Relaxed structures from a DFT study of SiH3SiHSiH3 adsorbed on Si-terminated tetragonal WSi2(112) precovered with 14.5 F per nm²

They can include metastable forms and reference structures, such as a clean host or a free molecule. Learned potentials proposed many of the starting structures, and made any amorphous part.

A slab (F18H7Si63W24), relaxed in rev-vdW-DF2 with the first 48 atoms held:
112
Lattice="12.8777 0 0 -3.2607 9.6582 0 0 0 27.5" pbc="T T F"
Si 3.079 3.092 6
Si 9.518 3.092 6
Si -0.154 6.311 6
Si 6.285 6.311 6
Si 3.051 9.531 6
Si 9.49 9.531 6
Si 5.51 2.3 6.67
Si 11.949 2.3 6.67
Si 2.276 5.519 6.67
Si 8.715 5.519 6.67
Si -0.957 8.739 6.67
Si 5.482 8.739 6.67
W 1.479 1.485 7.322
W 7.918 1.485 7.322
W 4.685 4.705 7.322
W 11.124 4.705 7.322
W 1.451 7.924 7.322
W 7.89 7.924 7.322
Si 3.887 0.671 7.973
Si 10.326 0.671 7.973
Si 0.654 3.89 7.973
Si 7.093 3.89 7.973
Si 3.86 7.109 7.973
Si 10.299 7.109 7.973
Si 3.085 3.098 8.643
Si 9.524 3.098 8.643
Si -0.148 6.317 8.643
Si 6.29 6.317 8.643
Si 3.057 9.537 8.643
Si 9.496 9.537 8.643
W 5.493 2.283 9.294
W 11.932 2.283 9.294
W 2.26 5.503 9.294
W 8.699 5.503 9.294
W -0.973 8.722 9.294
W 5.465 8.722 9.294
Si 1.462 1.468 9.946
Si 7.901 1.468 9.946
Si 4.668 4.688 9.946
Si 11.107 4.688 9.946
Si 1.435 7.907 9.946
Si 7.874 7.907 9.946
Si 3.893 0.676 10.616
Si 10.332 0.676 10.616
Si 0.66 3.896 10.616
Si 7.099 3.896 10.616
Si 3.866 7.115 10.616
Si 10.304 7.115 10.616
W 3.063 3.078 11.244
W 9.496 3.071 11.247
W 6.267 6.29 11.241
W 3.054 9.519 11.247
W -0.172 6.316 11.273
W 9.474 9.511 11.255
Si 5.468 8.665 11.928
Si 5.484 2.267 11.959
Si 2.251 5.516 11.998
Si -1.034 8.754 12.019
Si 11.911 2.232 12.077
Si 8.633 5.448 12.062
Si 11.059 4.651 12.478
Si 7.86 7.905 12.468
Si 1.496 1.518 12.553
Si 7.884 1.474 12.59
Si 4.655 4.672 12.575
Si 1.495 7.957 12.552
W 3.928 0.67 13.13
W 0.694 3.951 13.218
W 3.901 7.125 13.155
W 10.298 7.176 13.231
W 10.322 0.643 13.251
W 7.085 3.881 13.263
Si 3.047 3.093 13.782
Si -0.424 6.038 13.755
Si 2.976 9.524 13.838
Si 5.625 5.816 14.421
Si 8.787 8.857 14.43
Si 8.998 2.489 14.52
Si 5.247 9.006 14.535
F -0.363 3.105 15.046
F 2.715 0.041 15.053
Si 11.652 1.664 15.091
Si 4.683 2.023 15.103
F 6.104 2.928 15.066
F 10.055 3.647 15.135
Si 8.116 5.17 15.099
F 9.501 6.089 15.091
F 0.312 7.46 15.116
Si -1.236 8.189 15.053
F 2.683 6.241 15.181
F 0.261 0.817 15.255
F 7.094 6.632 15.264
Si 1.716 4.91 15.404
F 8.37 1.976 15.93
F 5.13 5.302 15.885
F 8.542 8.495 15.988
F 5.284 8.743 16.128
F 2.574 4.014 16.44
F 0.592 5.373 16.465
F 11.211 1.68 16.62
F 8.052 4.762 16.634
F -1.642 8.037 16.583
H 2.45 8.481 16.552
Si 4.356 1.586 17.391
H 2.885 1.347 17.518
Si 2.291 9.255 17.821
H 6.586 3.541 18.448
H 3.634 9.597 18.364
H 4.361 4.584 18.574
Si 5.145 3.333 18.752
H 1.523 8.428 18.798
H 4.999 2.836 20.154

A slab (F18H7Si63W24), relaxed in rev-vdW-DF2 with the first 48 atoms held:
112
Lattice="12.8777 0 0 -3.2607 9.6582 0 0 0 27.5" pbc="T T F"
Si 3.079 3.092 6
Si 9.518 3.092 6
Si -0.154 6.311 6
Si 6.285 6.311 6
Si 3.051 9.531 6
Si 9.49 9.531 6
Si 5.51 2.3 6.67
Si 11.949 2.3 6.67
Si 2.276 5.519 6.67
Si 8.715 5.519 6.67
Si -0.957 8.739 6.67
Si 5.482 8.739 6.67
W 1.479 1.485 7.322
W 7.918 1.485 7.322
W 4.685 4.705 7.322
W 11.124 4.705 7.322
W 1.451 7.924 7.322
W 7.89 7.924 7.322
Si 3.887 0.671 7.973
Si 10.326 0.671 7.973
Si 0.654 3.89 7.973
Si 7.093 3.89 7.973
Si 3.86 7.109 7.973
Si 10.299 7.109 7.973
Si 3.085 3.098 8.643
Si 9.524 3.098 8.643
Si -0.148 6.317 8.643
Si 6.29 6.317 8.643
Si 3.057 9.537 8.643
Si 9.496 9.537 8.643
W 5.493 2.283 9.294
W 11.932 2.283 9.294
W 2.26 5.503 9.294
W 8.699 5.503 9.294
W -0.973 8.722 9.294
W 5.465 8.722 9.294
Si 1.462 1.468 9.946
Si 7.901 1.468 9.946
Si 4.668 4.688 9.946
Si 11.107 4.688 9.946
Si 1.435 7.907 9.946
Si 7.874 7.907 9.946
Si 3.893 0.676 10.616
Si 10.332 0.676 10.616
Si 0.66 3.896 10.616
Si 7.099 3.896 10.616
Si 3.866 7.115 10.616
Si 10.304 7.115 10.616
W 9.49 3.079 11.231
W 6.278 6.298 11.229
W 3.037 9.522 11.238
W 3.066 3.097 11.283
W -0.163 6.288 11.251
W 9.484 9.515 11.313
Si 5.476 2.294 12.008
Si 11.845 2.27 12.045
Si 8.658 5.447 11.967
Si 2.215 5.539 12.039
Si 5.46 8.675 11.968
Si -0.945 8.648 12.064
Si 1.436 1.449 12.48
Si 7.869 1.464 12.548
Si 4.717 4.734 12.528
Si 11.091 4.683 12.464
Si 7.829 7.893 12.491
Si 1.496 7.941 12.565
W 3.935 7.112 13.145
W 3.939 0.713 13.222
W 10.286 0.654 13.215
W 0.651 3.947 13.221
W 7.125 3.932 13.226
W 10.293 7.07 13.222
Si 2.819 2.812 13.791
Si 3.037 9.46 13.788
Si 9.17 9.201 13.938
Si 8.864 2.549 14.442
Si -0.844 5.628 14.423
Si 5.845 5.92 14.366
Si 8.598 5.704 14.616
Si 5.224 9.008 14.701
Si 1.969 4.987 15.041
Si 11.314 1.836 15.097
F -0.181 2.782 15.056
F 3.457 4.071 15.117
F 2.776 6.439 15.079
F 7.268 6.909 15.061
Si -1.31 8.08 15.098
F -0.415 9.497 15.067
F 0.363 0.336 15.179
F 5.938 2.941 15.178
F 0.189 7.197 15.247
F 10.329 3.302 15.323
Si 4.986 1.606 15.41
F 8.275 2.131 15.898
F 5.447 5.51 15.886
F -1.132 5.231 15.962
F 8.842 5.323 16.161
F 5.869 0.657 16.372
F 3.902 2.049 16.511
F 11.319 1.38 16.62
F 1.543 4.828 16.561
F -1.764 8.058 16.62
Si 5.244 8.751 17.098
H 6.552 8.038 17.289
H 2.196 7.769 17.429
H 3.774 5.969 17.909
Si 3.52 7.43 18.027
H 9.515 2.001 18.319
Si 8.509 0.939 18.571
H 7.141 1.525 18.644
H 3.486 7.804 19.474
H 8.814 0.276 19.878

A slab (F18H7Si63W24), relaxed in rev-vdW-DF2 with the first 48 atoms held:
112
Lattice="12.8777 0 0 -3.2607 9.6582 0 0 0 27.5" pbc="T T F"
Si 3.079 3.092 6
Si 9.518 3.092 6
Si -0.154 6.311 6
Si 6.285 6.311 6
Si 3.051 9.531 6
Si 9.49 9.531 6
Si 5.51 2.3 6.67
Si 11.949 2.3 6.67
Si 2.276 5.519 6.67
Si 8.715 5.519 6.67
Si -0.957 8.739 6.67
Si 5.482 8.739 6.67
W 1.479 1.485 7.322
W 7.918 1.485 7.322
W 4.685 4.705 7.322
W 11.124 4.705 7.322
W 1.451 7.924 7.322
W 7.89 7.924 7.322
Si 3.887 0.671 7.973
Si 10.326 0.671 7.973
Si 0.654 3.89 7.973
Si 7.093 3.89 7.973
Si 3.86 7.109 7.973
Si 10.299 7.109 7.973
Si 3.085 3.098 8.643
Si 9.524 3.098 8.643
Si -0.148 6.317 8.643
Si 6.29 6.317 8.643
Si 3.057 9.537 8.643
Si 9.496 9.537 8.643
W 5.493 2.283 9.294
W 11.932 2.283 9.294
W 2.26 5.503 9.294
W 8.699 5.503 9.294
W -0.973 8.722 9.294
W 5.465 8.722 9.294
Si 1.462 1.468 9.946
Si 7.901 1.468 9.946
Si 4.668 4.688 9.946
Si 11.107 4.688 9.946
Si 1.435 7.907 9.946
Si 7.874 7.907 9.946
Si 3.893 0.676 10.616
Si 10.332 0.676 10.616
Si 0.66 3.896 10.616
Si 7.099 3.896 10.616
Si 3.866 7.115 10.616
Si 10.304 7.115 10.616
W 3.066 3.072 11.243
W 6.266 6.292 11.227
W 3.044 9.526 11.249
W 9.508 3.087 11.315
W -0.173 6.317 11.27
W 9.48 9.507 11.256
Si 5.476 2.28 11.959
Si 2.253 5.508 11.989
Si 8.62 5.509 12.03
Si 5.441 8.649 12.049
Si -1.026 8.753 12.021
Si 11.975 2.213 12.064
Si 11.081 4.677 12.47
Si 7.839 7.916 12.474
Si 1.481 7.956 12.543
Si 7.813 1.444 12.616
Si 1.521 1.508 12.566
Si 4.654 4.674 12.566
W 3.954 0.664 13.14
W 3.842 7.079 13.146
W 10.342 0.685 13.247
W 0.7 3.949 13.219
W 7.086 3.918 13.228
W 10.3 7.178 13.232
Si 3.071 3.089 13.788
Si -0.412 6.048 13.764
Si 9.295 2.892 13.89
Si 3.046 9.446 13.866
Si 8.776 8.855 14.418
Si 5.55 5.811 14.473
Si 8.557 0.14 14.983
F 6.203 2.897 15.049
F 2.741 0.036 15.059
Si 11.671 1.676 15.107
Si 4.763 2.013 15.08
F -0.36 3.127 15.07
Si 8.065 5.204 15.105
F 9.473 6.091 15.103
F 0.305 7.442 15.119
Si -1.24 8.198 15.054
F 10.059 3.649 15.163
F 2.671 6.231 15.182
F 0.272 0.848 15.298
F 7.076 6.619 15.34
Si 1.716 4.892 15.41
F 5.114 5.222 15.928
F 8.536 8.514 15.982
F 5.407 8.553 16.011
F 8.171 1.309 16.063
F 2.577 3.994 16.439
F 0.597 5.358 16.475
H 2.574 8.518 16.521
F 11.168 1.685 16.617
F 8.031 4.663 16.599
F -1.644 8.05 16.585
Si 4.407 1.585 17.369
H 2.932 1.371 17.482
Si 2.273 9.214 17.81
H 6.64 3.502 18.507
H 3.553 9.488 18.523
H 4.421 4.561 18.599
H 1.392 8.333 18.633
Si 5.191 3.3 18.772
H 5.008 2.78 20.161

A slab (F18H7Si63W24), relaxed in rev-vdW-DF2 with the first 48 atoms held:
112
Lattice="12.8777 0 0 -3.2607 9.6582 0 0 0 27.5" pbc="T T F"
Si 3.079 3.092 6
Si 9.518 3.092 6
Si -0.154 6.311 6
Si 6.285 6.311 6
Si 3.051 9.531 6
Si 9.49 9.531 6
Si 5.51 2.3 6.67
Si 11.949 2.3 6.67
Si 2.276 5.519 6.67
Si 8.715 5.519 6.67
Si -0.957 8.739 6.67
Si 5.482 8.739 6.67
W 1.479 1.485 7.322
W 7.918 1.485 7.322
W 4.685 4.705 7.322
W 11.124 4.705 7.322
W 1.451 7.924 7.322
W 7.89 7.924 7.322
Si 3.887 0.671 7.973
Si 10.326 0.671 7.973
Si 0.654 3.89 7.973
Si 7.093 3.89 7.973
Si 3.86 7.109 7.973
Si 10.299 7.109 7.973
Si 3.085 3.098 8.643
Si 9.524 3.098 8.643
Si -0.148 6.317 8.643
Si 6.29 6.317 8.643
Si 3.057 9.537 8.643
Si 9.496 9.537 8.643
W 5.493 2.283 9.294
W 11.932 2.283 9.294
W 2.26 5.503 9.294
W 8.699 5.503 9.294
W -0.973 8.722 9.294
W 5.465 8.722 9.294
Si 1.462 1.468 9.946
Si 7.901 1.468 9.946
Si 4.668 4.688 9.946
Si 11.107 4.688 9.946
Si 1.435 7.907 9.946
Si 7.874 7.907 9.946
Si 3.893 0.676 10.616
Si 10.332 0.676 10.616
Si 0.66 3.896 10.616
Si 7.099 3.896 10.616
Si 3.866 7.115 10.616
Si 10.304 7.115 10.616
W 3.064 3.078 11.244
W 9.496 3.071 11.246
W 6.267 6.29 11.24
W 3.054 9.519 11.247
W -0.171 6.316 11.273
W 9.474 9.511 11.256
Si 5.468 8.665 11.928
Si 5.484 2.268 11.96
Si 2.251 5.516 11.998
Si -1.034 8.754 12.02
Si 11.912 2.232 12.078
Si 8.633 5.448 12.062
Si 11.06 4.652 12.479
Si 7.86 7.905 12.467
Si 1.496 1.518 12.554
Si 7.884 1.475 12.59
Si 4.656 4.672 12.575
Si 1.496 7.956 12.552
W 3.928 0.67 13.132
W 0.694 3.951 13.218
W 3.902 7.125 13.154
W 10.298 7.176 13.231
W 10.322 0.643 13.251
W 7.084 3.881 13.264
Si 3.047 3.094 13.782
Si -0.424 6.04 13.755
Si 2.977 9.523 13.838
Si 5.624 5.815 14.423
Si 8.784 8.855 14.429
Si 8.999 2.488 14.521
Si 5.246 9.006 14.535
F -0.364 3.107 15.046
F 2.715 0.04 15.055
Si 11.654 1.663 15.092
Si 4.681 2.024 15.106
F 6.104 2.926 15.067
F 10.055 3.649 15.133
Si 8.116 5.169 15.099
F 9.5 6.09 15.091
F 0.31 7.459 15.118
Si -1.237 8.19 15.055
F 2.68 6.242 15.186
F 0.263 0.82 15.259
F 7.092 6.631 15.264
Si 1.712 4.911 15.407
F 8.372 1.977 15.932
F 5.128 5.301 15.886
F 8.54 8.495 15.988
F 5.279 8.743 16.128
F 2.57 4.014 16.441
F 0.586 5.371 16.465
F 11.21 1.681 16.621
F 8.053 4.764 16.634
F -1.645 8.037 16.584
H 2.418 8.45 16.63
Si 4.354 1.597 17.396
H 2.886 1.342 17.525
Si 2.315 9.292 17.86
H 6.94 0.008 18.322
H 6.572 3.566 18.447
H 4.346 4.607 18.559
Si 5.13 3.358 18.747
H 1.6 8.519 18.918
H 4.98 2.869 20.151

A slab (F18H7Si63W24), relaxed in rev-vdW-DF2 with the first 48 atoms held:
112
Lattice="12.8777 0 0 -3.2607 9.6582 0 0 0 27.5" pbc="T T F"
Si 3.079 3.092 6
Si 9.518 3.092 6
Si -0.154 6.311 6
Si 6.285 6.311 6
Si 3.051 9.531 6
Si 9.49 9.531 6
Si 5.51 2.3 6.67
Si 11.949 2.3 6.67
Si 2.276 5.519 6.67
Si 8.715 5.519 6.67
Si -0.957 8.739 6.67
Si 5.482 8.739 6.67
W 1.479 1.485 7.322
W 7.918 1.485 7.322
W 4.685 4.705 7.322
W 11.124 4.705 7.322
W 1.451 7.924 7.322
W 7.89 7.924 7.322
Si 3.887 0.671 7.973
Si 10.326 0.671 7.973
Si 0.654 3.89 7.973
Si 7.093 3.89 7.973
Si 3.86 7.109 7.973
Si 10.299 7.109 7.973
Si 3.085 3.098 8.643
Si 9.524 3.098 8.643
Si -0.148 6.317 8.643
Si 6.29 6.317 8.643
Si 3.057 9.537 8.643
Si 9.496 9.537 8.643
W 5.493 2.283 9.294
W 11.932 2.283 9.294
W 2.26 5.503 9.294
W 8.699 5.503 9.294
W -0.973 8.722 9.294
W 5.465 8.722 9.294
Si 1.462 1.468 9.946
Si 7.901 1.468 9.946
Si 4.668 4.688 9.946
Si 11.107 4.688 9.946
Si 1.435 7.907 9.946
Si 7.874 7.907 9.946
Si 3.893 0.676 10.616
Si 10.332 0.676 10.616
Si 0.66 3.896 10.616
Si 7.099 3.896 10.616
Si 3.866 7.115 10.616
Si 10.304 7.115 10.616
W 3.064 3.068 11.202
W 9.5 3.08 11.199
W -0.194 6.295 11.208
W 6.273 6.293 11.246
W 9.479 9.517 11.245
W 3.07 9.527 11.287
Si 11.96 2.249 12.03
Si 5.486 2.274 11.98
Si 2.248 5.505 11.966
Si 8.66 5.501 12.004
Si 5.479 8.682 12.012
Si -1.016 8.765 12.016
Si 7.959 1.523 12.523
Si 7.886 7.903 12.464
Si 1.518 1.524 12.568
Si 4.608 4.622 12.615
Si 11.08 4.668 12.723
Si 1.367 7.816 12.687
W 3.969 0.715 13.219
W 0.686 3.947 13.193
W 7.11 3.912 13.208
W 3.92 7.134 13.193
W 10.307 7.19 13.213
W 10.36 0.68 13.25
Si 9.461 3.071 13.717
Si -0.222 6.317 13.738
Si 3.006 3.082 13.771
Si 2.88 9.299 13.828
Si 5.665 5.763 14.389
Si 8.795 8.942 14.391
Si 5.476 8.87 14.74
F 7.281 0.479 14.941
F -0.204 2.803 15.033
F 6.223 2.8 15.1
Si 8.18 5.148 15.07
F 9.608 5.997 15.096
F 2.82 6.198 15.136
Si -1.527 8.519 15.093
F -0.008 9.207 15.104
F 0.997 0.35 15.304
Si 11.232 1.974 15.318
Si 1.53 5.154 15.34
F 7.221 6.595 15.269
Si 4.885 1.825 15.362
F 5.221 5.296 15.877
F 8.644 8.479 15.934
F 10.455 3.237 16.028
F 0.543 6.124 16.205
F 4.004 2.774 16.308
F 5.365 0.789 16.5
F 1.939 4.17 16.523
F -1.563 7.884 16.547
F 8.111 4.622 16.565
F 11.592 1.205 16.672
H 8.325 2.078 16.971
Si 5.44 8.564 17.129
H 2.333 7.915 17.415
H 6.711 7.91 17.554
H 3.68 5.936 17.927
Si 3.593 7.416 18.036
Si 8.492 1.072 18.055
H 7.263 1.083 18.9
H 9.683 1.412 18.883
H 3.603 7.811 19.478

A slab (F18Si60W24), relaxed in rev-vdW-DF2 with the first 48 atoms held:
102
Lattice="12.8777 0 0 -3.2607 9.6582 0 0 0 27.5" pbc="T T F"
Si 3.079 3.092 6
Si 9.518 3.092 6
Si -0.154 6.311 6
Si 6.285 6.311 6
Si 3.051 9.531 6
Si 9.49 9.531 6
Si 5.51 2.3 6.67
Si 11.949 2.3 6.67
Si 2.276 5.519 6.67
Si 8.715 5.519 6.67
Si -0.957 8.739 6.67
Si 5.482 8.739 6.67
W 1.479 1.485 7.322
W 7.918 1.485 7.322
W 4.685 4.705 7.322
W 11.124 4.705 7.322
W 1.451 7.924 7.322
W 7.89 7.924 7.322
Si 3.887 0.671 7.973
Si 10.326 0.671 7.973
Si 0.654 3.89 7.973
Si 7.093 3.89 7.973
Si 3.86 7.109 7.973
Si 10.299 7.109 7.973
Si 3.085 3.098 8.643
Si 9.524 3.098 8.643
Si -0.148 6.317 8.643
Si 6.29 6.317 8.643
Si 3.057 9.537 8.643
Si 9.496 9.537 8.643
W 5.493 2.283 9.294
W 11.932 2.283 9.294
W 2.26 5.503 9.294
W 8.699 5.503 9.294
W -0.973 8.722 9.294
W 5.465 8.722 9.294
Si 1.462 1.468 9.946
Si 7.901 1.468 9.946
Si 4.668 4.688 9.946
Si 11.107 4.688 9.946
Si 1.435 7.907 9.946
Si 7.874 7.907 9.946
Si 3.893 0.676 10.616
Si 10.332 0.676 10.616
Si 0.66 3.896 10.616
Si 7.099 3.896 10.616
Si 3.866 7.115 10.616
Si 10.304 7.115 10.616
W 9.491 3.072 11.24
W 6.28 6.301 11.244
W 3.037 9.514 11.228
W 3.067 3.101 11.291
W -0.167 6.286 11.256
W 9.479 9.522 11.322
Si 5.474 8.672 11.873
Si 5.473 2.294 12.005
Si 11.858 2.278 12.019
Si 8.658 5.442 11.971
Si 2.209 5.533 12.018
Si -0.946 8.65 12.061
Si 1.433 1.455 12.488
Si 4.719 4.73 12.537
Si 11.084 4.678 12.469
Si 7.842 7.887 12.504
Si 7.856 1.47 12.557
Si 1.486 7.932 12.562
W 3.932 0.72 13.223
W 10.304 0.66 13.24
W 7.128 3.924 13.244
W 0.653 3.954 13.228
W 3.932 7.119 13.16
W 10.292 7.073 13.228
Si 2.817 2.818 13.804
Si 2.989 9.487 13.767
Si 9.203 9.221 13.932
Si 5.245 8.974 14.321
Si -0.849 5.624 14.419
Si 5.849 5.9 14.379
Si 8.842 2.525 14.496
Si 8.598 5.718 14.629
Si 11.316 1.859 15.142
F -0.184 2.797 15.095
F 3.444 4.055 15.148
Si 1.968 4.995 15.062
F 2.784 6.443 15.083
F 7.245 6.909 15.09
Si -1.297 8.076 15.105
F -0.429 9.509 15.068
F 0.351 0.347 15.203
F 5.954 2.919 15.21
F 0.201 7.218 15.258
Si 5.005 1.579 15.427
F 10.311 3.303 15.358
F 8.315 2 15.937
F 5.399 5.543 15.896
F -1.129 5.24 15.963
F 8.847 5.335 16.171
F 5.903 0.589 16.336
F 3.939 2.01 16.544
F 1.551 4.867 16.587
F -1.766 8.055 16.621
F 11.281 1.383 16.655
